DFT results

When a recoiling Mg atom in MgO [Fm-3m] (bonded to 6 O, 184-atom cell at 0 K, kicked along [-1 -0.15 0.14], 12° from pointing at a bonded neighbour, on a line that passes 0.4 Å from the O atom 2.0 Å ahead) is calculated with r2SCAN molecular dynamics (remark: this method missed its lab check in oxides; from the kinematics of one head-on collision with a free atom), the threshold H ion energy for any lasting displacement damage is 507 eV, the threshold He ion energy for any lasting displacement damage is 160 eV, the threshold B ion energy for any lasting displacement damage is 90.9 eV, the threshold F ion energy for any lasting displacement damage is 78.7 eV, the threshold Ar ion energy for any lasting displacement damage is 82.4 eV and the threshold As ion energy for any lasting displacement damage is 105 eV.

We ran r²SCAN on an In atom (bonded to 6 O; 3.81 Å from the defect) at an O vacancy (charge +2; the missing O was bonded to 2 Ga and 1 Zn; nearest metals Ga at 1.8 Å, Zn at 2.0 Å, Ga at 2.7 Å, Zn at 3.0 Å and Zn at 3.5 Å) in amorphous indium gallium zinc oxide with an atomic ratio of In:Ga:Zn = 1:3:6 (remark: not checked against measurements; a learned potential made the glass; includes a lasting rearrangement of the glass; without the cell's charged background, about 0.2 eV higher per unit of positive charge; with the core hole its sign may differ) and found that its initial-state ΔBE(In 1s) vs. the In mean in the defect-free film is -0.02 eV and its initial-state ΔBE(In 1s) vs. the same atom without the defect is 0.04 eV.

We ran r2SCAN+rVV10 on Mg-Ti co-doped wurtzite AlN with 8.33% Mg and 8.33% Ti on the cation sites ((0001) film at +2% biaxial strain, one quasi-random Al40Mg4Ti4N48 cell) and found that its effective coordination number of Al is 4.0, its mean bond length at Al sites is 1.908 Å, its effective coordination number of Mg is 4.0, its mean bond length at Mg sites is 2.068 Å, its effective coordination number of Ti is 3.9 and its mean bond length at Ti sites is 1.939 Å.

When gaseous Au(N2) (name: (dinitrogen)gold) is calculated with CCSD(T)//ωB97X-D3(BJ) (remark: not checked against measurements), the first vertical ionization energy is 9.04 eV, the adiabatic ionisation potential (AIP) for forming the rearranged cation is 8.11 eV, the E(neutral) − E(anion) with both at the neutral equilibrium geometry is 2.28 eV, the EA_adiab is 2.31 eV and the vertical electron detachment energy of the anion is 2.32 eV.

We ran HISS on F interstitial defect in amorphous Ga$_{2}$O$_{3}$ (Fermi level at the conduction band minimum, against ½F2) (remark: a learned potential made the glass; not checked against measurements) and found that its standard deviation of the formation energy over sites, charge state -1 is 0.27 eV.

We ran HSE06 on r2SCAN+rVV10 geometries on O-deficient orthorhombic Pca2_1 HfO$_{2}$ with uncompensated vacancies on 3.12% of the O sites (stress-free, Hf32O62 cell, uniform polarization reversal with the polar and spacer layers swapping roles) (remark: another path to the same state is lower) and found that its calculated band gap E$_{g}$ (at the transition state) is 2.29 eV.

We ran DD-r2SCAN on Au on Si's site next to Te on Si's site in diamond cubic Si [Fd-3m] (net spin 2 μB at charge +1 and 1 μB at charge 0) (remark: the spin is unsure; such values missed their lab check) and found that its Franck–Condon energy E$_{FC}$ in final charge state +1, from the ground-state geometry of initial charge state 0 is 0.16 eV, its dimensionless Huang–Rhys coupling constant S for the defect relaxing in charge state +1 from its charge 0 geometry is 11, its effective phonon frequency ħΩ for charge state +1 in the +1/0 configuration coordinate diagram is 15 meV, its Franck–Condon energy E$_{FC}$ in final charge state 0, from the ground-state geometry of initial charge state +1 is 0.15 eV, its dimensionless Huang–Rhys coupling constant S for the defect relaxing in charge state 0 from its charge +1 geometry is 11 and its effective phonon frequency ħΩ for charge state 0 in the +1/0 configuration coordinate diagram is 14 meV.

When an O atom (bonded to 1 In, 1 Ga and 1 Zn; 3.88 Å from the defect) at an O vacancy holding one H (charge +1; as H on metal; the missing O was bonded to 3 In; nearest metals In at 1.9 Å, In at 2.2 Å, In at 2.3 Å, Ga at 2.9 Å and Ga at 3.5 Å) in a-InGaZnO$_{4}$ obtained at a quenching rate of 3 K ps⁻¹ is calculated with r²SCAN (remark: such values missed their lab check; a learned potential made the glass), the nuclear quadrupole coupling constant C_Q of ¹⁷O is -4.84 MHz and the asymmetry parameter of the nuclear quadrupole interaction is 0.75.

We ran r2SCAN + Landauer transport on the Σ77 (645)[11-2] symmetric tilt grain boundary in CsCl-type NiAl (remark: this method missed its lab check on pure metals' clean boundaries; a lower structure may exist) and found that its specific resistance is 0.648 fΩ m², its mean reflection coefficient for electrons is 41.0 % and its conductance per area from the Landauer formula is 0.6325 ×10¹⁵ S/m².

When a surface Hf atom (bonded to 6 O, and to O of the adsorbate; 1.6 Å below the adsorbate-free surface's top heavy atom) beside intact adsorbed SiMe3(OMe) on hydroxylated m-HfO$_{2}$($\bar{1}$11) slab with 2.3 singly coordinated and 2.3 bridge-bonded OH groups per nm² of surface (coverage 0.76 per nm²) is calculated with HSE06 ΔSCF on r2SCAN+rVV10 geometries (remark: its lab check passed, but had no case like this; at best metastable, as a reacted form is lower; less sure for a transition metal in a compound), the Hf 4f7/2 relative binding energy (substrate line set to zero) is 0.31 eV.

When Si-substituted anatase TiO$_{2}$ (1 Si on Ti sites per 8 formula units) ((001) film at 0% biaxial strain, space group P-42m, the ideal anatase cell's axes a ≤ b) is calculated with GGA-PBEsol (remark: the same calculation in r2SCAN+rVV10 missed its lab check; r2SCAN+rVV10 missed a lab check of how strain shifts anatase's soft mode), the soft-mode frequency along the a axis is 162 cm-1, the soft-mode frequency along the b axis is 162 cm-1, the frequency of the soft mode polarized along c is 231 cm-1, the Δε$_{soft}$/ε$_{ion}$ along a is 0.10, the soft-mode fraction of the ionic dielectric constant along b is 0.10 and the fraction of the c-axis ionic permittivity due to the soft mode is 0.12.

When Ag on Sn's site in rutile SnO2 [P42/mnm] (in its lowest form at each charge) is calculated with HSE06 (remark: the supercell may bias an open shell's anisotropy; not checked against measurements), the CTL (+1/0) referenced to the valence band edge, cell volume changed hydrostatically by -1.5% is 0.934 eV, the CTL (+1/0) referenced to the valence band edge, cell volume changed hydrostatically by +1.5% is 0.839 eV, the thermodynamic transition level ε(+1/0) relative to the valence band maximum under -2% biaxial strain in the (001) plane is 0.914 eV, the thermodynamic transition level ε(+1/0) relative to the valence band maximum under +2% biaxial strain in the (001) plane is 0.716 eV, the CTL (+1/0) referenced to the valence band edge at -1% strain, uniaxial loading along [100] is 0.893 eV and the CTL (+1/0) referenced to the valence band edge at +1% strain, uniaxial loading along [100] is 0.884 eV.

We ran r²SCAN on ML SnSe (structure type: SnS) (at -4% biaxial strain, relaxed from a polar start) (remark: not checked against measurements) and found that its E$_{VBM}$ − E$_{vac}$ (top side) is -4.397 eV and its E$_{C}$ − E$_{vac}$,top is -3.272 eV.

When $\mathrm{Sn_{Si}}$ in beta-Si$_{3}$N$_{4}$ (net spin 1 μB at charge -1 and 0 μB at charge -2) is calculated with r2SCAN + one-dimensional multiphonon theory with HSE06 coupling (remark: one charge is never the lowest (negative U); it has rearranged away from the named sites; one vibration describes it poorly; depends on where the coupling is taken; such values missed their lab check badly, and real capture can be far faster), the direct multiphonon-emission cross section for conduction-band electron capture at 300 K, q = -1 is 3.5e-18 cm².

We ran r2SCAN+rVV10//rev-vdW-DF2 on the reaction CH3C(CH2)CH3* → CH3C(CH2)CH2* + H* on W(110) (remark: the same calculation in rev-vdW-DF2 missed its lab check) and found that its E$_{a}$ from the adsorbed reactant is 0.51 eV and its E$_{TS}$ − E(gas-phase reactant) is -1.51 eV.

We ran r2SCAN with a full core hole on an O atom (neighbours Zn at 1.98 Å (which has 4 O), Zn at 1.99 Å (4 O), In at 2.24 Å (6 O), In at 2.38 Å (6 O)) in amorphous indium gallium zinc oxide with an atomic ratio of In:Ga:Zn = 5:1:3 (defect-free, quenched sample 1, 1 eV broadening, energy scale calibrated to ZnO's measured peak) (remark: such values missed their lab check; a learned potential made the glass) and found that its O K-edge absorption onset at a cross section of 0.25 Mb is 531.46 eV, its O K-edge XAS intensity-weighted average energy (IWAE, 528–548 eV) is 538.11 eV, its O K-edge XANES peak energy (peak 1 of 4) is 533.5 eV, its energy position of oxygen K-edge XANES peak 2 of 4 is 536.4 eV, its O K-edge photoabsorption peak location (no. 3 of 4) is 537.9 eV and its O K-edge XANES peak energy (peak 4 of 4) is 542.8 eV.

When gaseous BH(NEtMe) (name: (ethylmethylamido)hydridoboron) is calculated with B2GP-PLYP-D3(BJ)//ωB97X-D3(BJ) (remark: not checked against measurements; the ion is at best metastable), the EA_adiab is -0.20 eV and the vertical electron detachment energy of the anion is 0.06 eV.

When $\mathrm{Al_{In}}$ in bixbyite In$_{2}$O$_{3}$ [Ia$\bar{3}$] (charge +1, spin 1/2, on the In site with 6 O at a mean 2.19 Å, about C2 symmetry, nucleus: In with 6 O at 2.16 to 2.33 Å, 2.33 Å from the atom with the most spin, mean of 2 alike) is calculated with r2SCAN on HSE06 geometries, the e²Qq/h of ¹¹⁵In is 169 MHz and the integrated spin magnetization in the atom's Voronoi volume is -0.004 electrons.

When Ta at the Mo(110)/TaN(0001) coincidence interface with N-terminated WC-type TaN (one solute atom per 1.05 nm², matched at 15:14 surface cells, rotated by 0.4°, TaN strained by 1.4% and -0.7%) is calculated with GGA-PBEsol (remark: the same calculation in r2SCAN missed its lab check; an idealized interface, with no sites tried inside the TaN; the fracture surfaces are metastable), the Rice-Wang change in work of separation per solute atom, solute on the Mo fracture surface (negative if embrittling) is 0.43 eV.

When CHCHCHCCHO* → CHCHCHCCO* + H* on Cu(111) is calculated with r2SCAN+rVV10//rev-vdW-DF2 (remark: not checked against measurements), the reaction energy relative to isolated adsorbed species, without coadsorbate interactions is 0.34 eV.

We ran rev-vdW-DF2 on the reaction cyclo[CH2CH2CH2CH2CHCH]* → cyclo[CH2CH2CH2CHCHCH]* + H* on Si-terminated Mo3Si(110) and found that its C-H bond length in the transition state (breaking bond) is 1.65 Å, its magnitude of the imaginary vibrational wavenumber at the saddle point, slab kept rigid is 723 cm-1, its Bader charge on the adsorbate in the transition state (net) is -0.85 e and its change in forward activation energy on including zero-point energy is -0.18 eV.

When Al–vacancy pair on the Ru sublattice in RuAl [Pm$\bar{3}$m] is calculated with GGA-PBEsol (remark: not checked against measurements; uses lower magnetic states in which it wasn't relaxed), the binding energy E$_{b}$ (Ru vacancy and Al on Ru's site, > 0 is attractive) is 0.16 eV.

When the gas-phase ion-pair formation e⁻ + As(tBu)Cl2 → As(tBu)Cl⁺ + Cl⁻ + e⁻ is calculated with B2GP-PLYP-D3(BJ)//ωB97X-D3(BJ) (remark: not checked against measurements), the thermochemical onset at 0 K is 7.64 eV.

When the reaction Si2H6(g) → SiH3* + SiH3* (dissociative adsorption) at two neighbouring rebonded atoms at a step's foot (bare Ge and bare Ge) on otherwise H-covered Si(001)-2×1 with rebonded SB steps (4.73 nm² cell) is calculated with rev-vdW-DF2//r2SCAN+rVV10 (remark: not checked against measurements), the E$_{ads}$ of the unreacted molecule (negative = bound) is -0.61 eV and the ΔE$_{rxn}$ from the separated reactants to the product is -2.24 eV.